{"compound": "PtS2", "space_group": "P-3m1, No. 164", "system": "free-standing 2D crystal, 4L", "method": "PBE+D3(BJ)", "mean distance to the nearest neighbour [Å]": 2.394, "height between the outermost atoms [Å]": 16.62, "mean spacing of the layers [Å]": 4.719}
{"compound": "(010)-oriented ZnCd2SSe2 surface", "space_group": "Cm, No. 8", "system": "film thickness 4.2 Å", "method": "DFT (PBE)", "surface energy [J/m2]": 0.23}
{"compound": "B2 ZrCu", "method": "DFT (PBEsol)", "volume [Å³/atom]": 16.8}
{"compound": "(0001)-oriented CuAl2 surface", "space_group": "P-3m1, No. 164", "system": "film thickness 12.4 Å", "method": "DFT-LDA", "calculated band gap [eV]": 0.00, "measured": "bulk CuAl2 (CuAl2 type, I4/mcm): band gap = 0 eV (a metal, no gap)"}